Calculated properties

Crystal, Case, Method, Remark, Result
amorphous Al2O3, "reaction Al-O + H2O → Al-OH + H-O of one molecule with one Al-O bond, at one 1.79 Å bond picked as typical, with the attacked Al bonded to 4 O, and the leaving O to 3 Al at angles of 125° and 134° to the bond, at the transition state", r²SCAN+rVV10, a learned potential made the glass; other bonds change too; the attacked bond doesn't fully break, net charge on the attacked Al by Bader partitioning 2.50 e; leaving O Bader charge -1.46 e; partial charge (Bader) on the molecule's O -1.50 e; Bader charge on the transferred H atom 0.56 e
amorphous Zr2Al2O7, "reaction Al-O + NH3 → Al-NH2 + H-O of one molecule with one Al-O bond, at one 1.85 Å bond picked for a low transition state, with the attacked Al bonded to 5 O, and the leaving O to 1 Al and 3 Zr at angles of 91°, 101° and 110° to the bond, before the molecule comes", r²SCAN+rVV10, a learned potential made the glass, net charge on the attacked Al by Bader partitioning 2.50 e; leaving O Bader charge -1.44 e
glassy Al₃O₃N, "reaction Al-O + H2O → Al-OH + H-O of one molecule with one Al-O bond, at one 1.74 Å bond picked for a low transition state, with the attacked Al bonded to 3 O and 1 N, and the leaving O to 3 Al at angles of 117° and 126° to the bond, before the molecule comes", r²SCAN+rVV10, a learned potential made the glass, net charge on the attacked Al by Bader partitioning 2.47 e; leaving O Bader charge -1.66 e
glassy Al₂SiO₅, "reaction Al-O + H2O → Al-OH + H-O of one molecule with one Al-O bond, at one 1.87 Å bond picked as typical, with the attacked Al bonded to 5 O, and the leaving O to 4 Al at angles of 84°, 123° and 138° to the bond, before the molecule comes", r²SCAN+rVV10, a learned potential made the glass, net charge on the attacked Al by Bader partitioning 2.51 e; leaving O Bader charge -1.68 e